DFT results

Task: estimate the ωB97M-V//ωB97X-D3(BJ) result for the gas-phase dissociation ScI⁺ → Sc + I⁺ (remark: not checked against measurements; includes a large, rough spin-orbit shift).
Answer: dissociation energy D_0 6.86 eV

Task: estimate the ωB97M-V//ωB97X-D3(BJ) result for bond cleavage in isolated AsO$_2$(OH)⁻ giving AsO$_2$ + OH⁻ (remark: not checked against measurements).
Answer: dissociation energy D_0 3.86 eV